Simulation summary

wurtzite Al0.75Sc0.25N with Mg on 8.33% of the cation sites and Hf on 8.33% of the cation sites, stress-free, one quasi-random Al28Sc12Hf4Mg4N48 cell
functional: DFT-PBEsol
remark: not checked against measurements
lattice constant a: 3.307 angstrom
lattice parameter c: 4.961 angstrom

gaseous Ti(NH2)2(NMe2), name: diamido(dimethylamido)titanium
functional: binary-encounter-Bethe (BEB) theory on Hartree-Fock orbitals with an ωB97M-V threshold
remark: not checked against measurements; Hartree-Fock's electronic state may differ from DFT's
total electron-impact ionization cross section at 8 eV: 0.280 Å²
total electron-impact ionization cross section at 10 eV: 0.640 Å²
total electron-impact ionization cross section at 12 eV: 1.46 Å²
total electron-impact ionization cross section at 15 eV: 3.03 Å²
total electron-impact ionization cross section at 20 eV: 6.48 Å²
total electron-impact ionization cross section at 30 eV: 11.5 Å²